Simulation summary

At the r2SCAN on HSE06 geometries level, substitutional S on the O site in InGaZnO4 (P2/m, no. 10) (Ga and Zn ordered in rows, charge +1, spin 1/2, on the O site with 2 Ga and 2 Zn at a mean 2.03 Å, about Cs symmetry, nucleus: In with 6 O at 2.12 to 2.26 Å, 3.38 Å from the atom with the most spin) (remark: this charge is never the stable one) shows a quadrupolar coupling constant CQ of ¹¹⁵In of 160 MHz and a spin-up minus spin-down electron count in the atom's Voronoi cell of -0.002 electrons.

At the HSE06 (relaxed in HSE06) + transition-state theory with r2SCAN prefactors level, a-Ga2O3 with interstitial H (structure 4, 180 atoms per cell) (remark: a learned potential made the glass; the activation energy is too high, to judge by measurements) shows an Ea(D) of the defect (q = +1, 100–400 °C) of 1.10 eV and a common logarithm of the pre-exponential diffusion constant D₀ in cm² s⁻¹, charge state +1, 100 to 400 °C of -2.3.

According to HSE06 ΔSCF on r2SCAN geometries, the complex formed by substitutional F on the N site and substitutional Al on the Ga site in wurtzite GaN (charge +2, atom: Al with 3 N at 1.85 to 1.86 Å and 1 F at 1.88 Å, part of the defect) (remark: such values missed their lab check, which had only other elements) has an Al 2p core-level binding energy shift relative to substitutional Al on the Ga site in charge state 0 of 1.57 eV.

According to r2SCAN+rVV10, the band of the rock of NH2 bonded to Si (mixed with the rock of CH3 bonded to Si; 2 modes per cell) at the reacting site after the step N-H* + SiMe3(NMe2) → N-SiMe3* + HNMe2 on silicon (100)-(2×1) surface with one NH2 group and one hydrogen atom per dimer and the groups lined up on one side of the row (slab model with a cell area of 1.2 nm²) (remark: the product may have lower forms) has a harmonic band position averaged over modes with intensities as weights of 858 1/cm and a harmonic wavenumber after deuteration (H → D) of 636 1/cm.

According to r2SCAN-D4//ωB97X-D3(BJ), the electron-induced dipolar dissociation of gaseous SiCl(NH2)3 into Cl⁻ and Si(NH2)3⁺ (remark: not checked against measurements) has a thermochemical threshold at 0 K of 6.88 eV.

According to ωB97M-V//ωB97X-D3(BJ), dissociative electron attachment to gas-phase AlF(NH2) forming NH2⁻ and AlF (remark: not checked against measurements) has a thermochemical threshold at 0 K of 1.48 eV.

According to DFT-r2SCAN, an N dangling bond (backed by three Ga) with S in place of the N near the interface of SiO2 on the polar faces of GaN (interface 2 (SiO2 on N-polar GaN(000-1)), 1.0 Å into the GaN) (remark: one site in one model; not checked against measurements) has a passivation reaction energy (negative if exothermic) exchanging atoms with orthorhombic S8 and N2 molecules (Fermi level at mid-gap of GaN) of -1.41 eV.

According to RPBE//r2SCAN+rVV10, the removal of one surface atom as MoO2F2(g) on O-precovered Mo(110) (θ_O = 0.5 ML, 2×1, threefold hollows) after F adsorption to a coverage of 21.5 nm⁻² (in-plane supercell area: 1.12 nm2) (remark: not checked against measurements; a rebuilt layer, which a real surface needn't reach; an upper bound) has a lowest removal energy found among the sites, with any ligands supplied by the surface of 2.25 eV.

At the r2SCAN+rVV10 level, perovskite SrTiO3 with 1 Ba for Sr in 4 formula units ((110) film at -2% biaxial strain, space group Pmm2) (remark: not checked against measurements; for one orientation of the dopants; its symmetry isn't settled) shows a ΔE_strain relative to the unstrained structure of 55.3 meV per formula unit and an average biaxial stress (+ tensile, − compressive) of -8.0 GPa.

At the optB88-vdW//rev-vdW-DF2 level, AlHI2 on the Al-terminated (110) surface of Al3Ta (remark: the same calculation in rev-vdW-DF2 missed its lab check on binding energies) shows a Gibbs adsorption energy within the harmonic approximation at 200 °C and 10 Pa of -1.10 eV, a Gibbs adsorption energy within the harmonic approximation at 300 °C and 10 Pa of -0.82 eV and a Gibbs adsorption energy within the harmonic approximation at 400 °C and 10 Pa of -0.55 eV.

At the optB88-vdW//rev-vdW-DF2 level, a HfSi(011) slab (Pnma, no. 62) (outer planes as cut: Si2/Hf2/Hf2/Si2 at depths of 0.0/0.8/1.6/2.4 Å, axes: 6.9 × 3.8 × 5.2 Å) (remark: not checked against measurements) shows a surface energy of 2.03 J m-2.

At the DFT-r2SCAN level, the Ni vacancy on Al-terminated D513 Ni2Al3(10-10) (ideal bulk truncation, energetically most favorable termination) (remark: not checked against measurements; its lowest form is Al vacancy plus Al on Ni's site; a lower path may exist) shows a Vineyard attempt frequency across [010] of 170 THz and a ν_imag at the saddle point (magnitude), across [010] of 2.3 THz.

According to RPBE, an ordered alloy with B substituting for 1 of 2 Al atoms in AlN (P6_3mc, no. 186) (B4 parent lattice, cell formula AlBN2, cell symmetry P3m1, total charge 0, complete (0001) planes of B, [0001] tensile test under uniaxial stress conditions) has a true tensile stress σ at ε = 1% of 5.58 GPa, a true tensile stress σ at ε = 2.5% of 13.7 GPa, a true tensile stress σ at ε = 5% of 26.2 GPa, a true tensile stress σ at ε = 7.5% of 36.8 GPa, a true tensile stress σ at ε = 10% of 44.6 GPa and a true tensile stress σ at ε = 12.5% of 49.1 GPa.

At the ωB97M-V/SMD//B3LYP-D4 level, the aqueous cleavage of the Si-Si bond of SiH(OH)2-SiH3 (a cluster model of silicon) by water (3 further explicit waters, in pure water, direct path with no adduct) (remark: this method missed its lab check) shows a Gibbs free energy of association of the separated reactants into the reactant complex at 25 °C of 8.9 kJ mol⁻¹, a Gibbs free energy of TS1 (Si–O formation, Si–Si cleavage and H transfer) relative to the separated reactants at 25 °C of 93.9 kJ mol⁻¹, a Gibbs free energy change from the separated reactants to the bond-cleaved intermediate bearing a new group on the central atom at 25 °C of 70.9 kJ mol⁻¹ and a G(product complex) − G(separated reactants) at 25 °C of -105.5 kJ mol⁻¹.

According to DD-PBE0, N on O's site in amorphous Ga-Zn oxide (Ga:Zn = 1:1) (at an O site originally bonded to Ga at 1.91 Å, Zn at 1.98 Å, Zn at 2.00 Å, Zn at 2.02 Å) (remark: a learned potential made the glass; not checked against measurements, and a related check on crystals missed; a single hole may be bound too weakly; one site in one model) has an effective U parameter (correlation energy) of -0.33 eV.

According to DFT-HSE06, the complex formed by a native O interstitial and a native O interstitial in alpha-quartz SiO2 (charge 0, spin 1, about C1 symmetry, nucleus: O with 2 Si at 1.61 to 1.62 Å, 3.2 Å from the atom with the most spin) has a principal component of A(¹⁷O) with the smallest absolute value of -0.20 MHz, an oxygen-17 hyperfine interaction tensor eigenvalue with the middle absolute value of -0.30 MHz, an oxygen-17 hyperfine interaction tensor eigenvalue farthest from zero of -3.17 MHz and a core correction A1c to the ¹⁷O Fermi-contact hyperfine coupling of 0.48 MHz.

At the r2SCAN+rVV10 level, a free-standing (001) film of 6 cation layers cut from antipolar orthorhombic (Pbca) HfO2 (indexed on a 10.0 × 5.2 × 5.0 Å cell, with 2 H2O taken up on each face per 52 Å² cell) (remark: not checked against measurements; sensitive to the arrangement of H) shows a bond length averaged over cation layer 1 counting inward from the surface with the higher vacuum level E_vac of 2.101 Å, a bond length averaged over cation layer 2 counting inward from the surface with the higher vacuum level E_vac of 2.134 Å, a bond length averaged over cation layer 3 counting inward from the surface with the higher vacuum level E_vac of 2.133 Å, a bond length averaged over cation layer 4 counting inward from the surface with the higher vacuum level E_vac of 2.133 Å, a bond length averaged over cation layer 5 counting inward from the surface with the higher vacuum level E_vac of 2.133 Å and a bond length averaged over cation layer 6 counting inward from the surface with the higher vacuum level E_vac of 2.101 Å.

At the HSE06+rVV10 on r2SCAN+rVV10 geometries level, Zr adatom on a free-standing 1T-PtSe2 monolayer containing a single top-layer Se vacancy (remark: the same calculation in r2SCAN+rVV10 missed its lab check; may not be converged) shows a transition-state energy relative to the isolated atom, for passage through the sheet of -4.08 eV and a transition-state energy for passing through the sheet, relative to an adatom on the pristine sheet of -0.50 eV.

According to DD-PBE0 on HSE06 geometries, substitutional La on the Hf site in ordered Hf0.5Zr0.5O2 (Pc, no. 7) (polar orthorhombic phase, Hf and Zr in alternate (001) planes, charge +1, spin 1, about C1 symmetry, nucleus: Hf with 7 O at 2.01 to 2.24 Å, 2.2 Å from the atom with the most spin) (remark: a lower, rearranged state exists; the defect's images may have set the spin's place) has a spin-up minus spin-down electron count in the atom's Voronoi cell of -0.017 electrons.

According to rev-vdW-DF2, the reaction (Cp)* → cyclo[CCHCHCHCH]* + H* on Si-terminated ZrSi2(021) (axes c < a < b) (remark: not checked against measurements) has an energy of reaction with all species adsorbed separately of -0.56 eV.

At the r2SCAN-D4//ωB97X-D3(BJ) level, the gas-phase dissociative electron attachment e⁻ + Rh(NH2)3 → Rh(NH2)2 + NH2⁻ (remark: not checked against measurements) shows a thermochemical threshold at 0 K of 2.52 eV.

According to PBEsol + Landauer transport, the Σ33 (714)[11-2] symmetric tilt grain boundary in CsCl-type NiAl (remark: the same calculation in r2SCAN missed its lab check on pure metals' clean boundaries) has a specific resistance (resistance × area) of 0.657 fΩ m², a mean electron reflection probability of 40.3 % and a Landauer–Büttiker conductance per unit area of 0.6138 ×10¹⁵ S/m².

At the r2SCAN ΔSCF level, the complex formed by interstitial H and substitutional N on the O site in m-ZrO2 (charge +2, on the O site with 3 Zr at 2.05 to 2.16 Å, atom: N with 1 H at 1.02 Å, 1 O at 1.48 Å and 2 Zr at 2.18 to 2.30 Å, part of the defect) (remark: such values missed their lab check) shows a N 1s core-level binding energy shift relative to substitutional N on the O site in charge state -1 of 4.51 eV, a N 1s BE shift due to initial-state effects, relative to the N-on-O defect at q = -1 of 3.66 eV and a final-state contribution to the N 1s core-level shift relative to N on the O site in charge state -1 of 0.85 eV.

According to optB88-vdW//rev-vdW-DF2, the MoO2Br2* + Si* -> MoO2Br* + SiBr* step on the Si-terminated tetragonal MoSi2(112) slab (remark: the same calculation in rev-vdW-DF2 missed its lab check) has an Ea relative to separately adsorbed reactants of 0.90 eV.